Calculated properties

r²SCAN run on In6P2As3Sb (space group P3m1, #156), (0001)-plane biaxial strain: +3%, cell clamped out of plane finished: near-Fermi-level density of states (DOS, window half-width ≈ 0.4 eV) = 0.448 states/eV per atom, strain energy per atom = 18.47 meV atom⁻¹, avg. in-plane stress (+ = tension) = 3.997 GPa
PBE+D3(BJ) run on Al3B5Sb8 (space group P3m1, #156) finished: near-Fermi-level density of states (DOS, window half-width ≈ 0.4 eV) = 0.378 states/eV per atom
r²SCAN run on Ti3Co2Ni2Si5 (space group Pmm2), +3% biaxial strain in the (001) plane, other dimensions held finished: near-Fermi-level density of states (DOS, window half-width ≈ 0.4 eV) = 0.421 states/eV per atom
r²SCAN run on Ti3W4ZrSi8 (space group Pm, #6), -0.75% axial strain in the [100] direction finished: near-Fermi-level density of states (DOS, window half-width ≈ 0.4 eV) = 0.540 states/eV per atom, spin polarization near the Fermi level = -0.20 %, largest local magnetic moment (spin contribution) = 0.258 μB
PBE+D3(BJ) run on C5Si7 (space group P3m1), at 3 GPa finished: near-Fermi-level density of states (DOS, window half-width ≈ 0.4 eV) = 0.181 states/eV per atom
r²SCAN run on Al4Ti8CN3 (space group P-3m1, #164) finished: near-Fermi-level density of states (DOS, window half-width ≈ 0.4 eV) = 0.422 states/eV per atom
r²SCAN run on Fe (space group I4/mmm), -1.2% biaxial strain in the (110) plane finished: near-Fermi-level density of states (DOS, window half-width ≈ 0.4 eV) = 1.076 states/eV per atom, largest local magnetic moment (spin contribution) = 2.510 μB; vs experimental value: unstrained Fe (γ, Fm-3m): ordered moment 0.7 μB (for Fe, neutron diffraction)
LDA run on CSi5 (space group P-6m2, #187) finished: near-Fermi-level density of states (DOS, window half-width ≈ 0.4 eV) = 0.131 states/eV per atom